Simulation summary

NiCu5 (space group P-3m1), (10-10) surface, 4.3 Å film by DFT-LDA -> E_vac − E_F 4.83 eV
In4AlP4As (space group Imm2) by HSE06 hybrid DFT -> theoretical width of the largest electronic gap close to E_F 1.514 eV, theoretical HOMO-LUMO gap 1.514 eV
Cs2TcFCl5 (space group I4mm) by r²SCAN+SOC -> theoretical energy gap 0.00 eV
HfZr2S4Se2 (space group P3m1, trigonal), lutetium at the hafnium position, 1 of 4 replaced by rVV10 (remark: doubtful) -> net spin magnetization integrated over the cell 0.289 Bohr magnetons, max. atomic spin moment m_s 0.022 Bohr magnetons
LaPd6Te2 (space group Cm), neutral Pd vacancy (next to 4 La and 8 Pd), 36-atom cell by SOGGA -> electronic density of states near the Fermi level (within about 0.4 eV) 0.519 states/eV per atom
intermetallic Ni2In2Bi (space group P3m1, trigonal), (11-20) surface plane, 6.6 Å thick film by HSE06 hybrid DFT -> E_vac − E_F 4.29 eV
AuCu3 (space group I4/mmm), Cd substituting for Cu (site 1 of 2), 1 in 24 by vdW-DF3-opt1 (remark: doubtful: it includes the strain energy of another functional's geometry) -> energy of substitution 0.20 eV
PdAu6In2 (space group C2/m) by SevenNet-l3i5 (machine-learned potential) -> V/N 18.6 Å³ per atom
Rh2As2TeSe (space group P21) by AM05 (remark: doubtful: it includes the strain energy of another functional's geometry) -> ΔE_f -0.52 eV per atom
FeAu4 (space group I4/mmm) by r2SCAN meta-GGA -> electronic density of states near the Fermi level (within about 0.2 eV) 0.434 states/eV per atom, spin polarisation near the Fermi level -35.59 %, max. atomic spin moment m_s 3.292 Bohr magnetons
ordered Mg0.5Zn0.5La2Ag (space group C2/m, monoclinic) by HSE06 hybrid DFT -> V/N 28.9 Å³ per atom
Ta4AlC3 MAX phase by LAK -> electronic density of states near the Fermi level (within about 0.4 eV) 0.302 states/eV per atom
Sb3Te2Se2 (space group C2/m, monoclinic), (110) surface plane, 12.2 Å thick film by r²SCAN+D3(BJ)-ATM -> electronic density of states near the Fermi level (within about 0.2 eV) 0.251 states/eV per atom
intermetallic Ta2Nb2Ru (space group I4/mmm, tetragonal), (110) surface plane, 9.0 Å thick film by vdW-DF3-opt1 -> electronic density of states near the Fermi level (within about 0.2 eV) 1.016 states/eV per atom
tantalum niobium carbide Ta3NbC (space group C2/m, monoclinic), (110) surface plane, 12.5 Å thick film by vdW-DF3-opt2 -> E_vac − E_F 3.85 eV
cesium thallium zinc antimonide CsTlZn2Sb2 (space group P-3m1, trigonal), (11-20) surface plane, 9.0 Å thick film by HISS -> ionization energy 3.98 eV
Ti2V2W3 (space group R-3m), (10-11) surface, 3.7 Å film by HSE06 hybrid DFT -> electronic density of states near the Fermi level (within about 0.2 eV) 1.191 states/eV per atom
lanthanum gold germanide La2AuGe (space group Fm-3m, cubic), (110) surface plane, 10.5 Å thick film by DFT (PBEsol) -> electronic density of states near the Fermi level (within about 0.2 eV) 0.879 states/eV per atom
hafnium cobalt arsenide HfCoAs (space group Pnma, orthorhombic), (100) surface plane, 9.6 Å thick film by HSE06 hybrid DFT (remark: doubtful: it includes the strain energy of another functional's geometry) -> specific surface energy 2.23 J/m2
intermetallic SrRhBi (space group P2_1/m, monoclinic), (010) surface plane, 9.0 Å thick film by r2SCAN meta-GGA -> mean nearest-neighbour distance 2.747 angstrom, slab thickness d between the centres of the outermost atoms 7.402 angstrom, shortest interatomic distance d_min 2.608 angstrom
hafnium tantalum niobium carbide Hf2Ta3Nb2C7 (space group R-3m, rhombohedral) by SevenNet-0 (machine-learned potential) -> polycrystalline shear modulus in the Voigt-Reuss-Hill approximation 134.2 GPa, Hill Young's modulus E_H 348.6 GPa, elastic tensor component C11 452.0 GPa, elastic tensor component C12 183.6 GPa, elastic tensor component C13 226.7 GPa, elastic tensor component C33 426.2 GPa
ScHfIr2 (space group I4/mmm), (100) surface, 8.8 Å film by HSE06 hybrid DFT (remark: doubtful: it includes the strain energy of another functional's geometry) -> specific surface energy 2.05 J/m2
zirconium manganese boride ZrMn2B2 (space group I4/mmm, tetragonal), (100) surface plane, 10.1 Å thick film by r2SCAN meta-GGA -> electronic density of states near the Fermi level (within about 0.2 eV) 0.516 states/eV per atom, spin polarisation near the Fermi level -4.48 %, max. atomic spin moment m_s 3.638 Bohr magnetons
intermetallic Nb8Pt, (110)-oriented film, approx. thickness 14 Å, Ta instead of the outermost Nb by HSE06 hybrid DFT -> E_vac − E_F 4.88 eV